Computed values

C15 Laves phase Ir2Ce, (211) surface plane; GGA-PBEsol; work function Φ 3.95 eV
Ca2LaSnN (P4/mmm), (101) surface; r²SCAN; work function Φ 1.87 eV